Computed values

DFT (r2SCAN) run on SrPb4Se2S3 [Immm] (remark: doubtful) finished: CBM effective mass = 0.43 m₀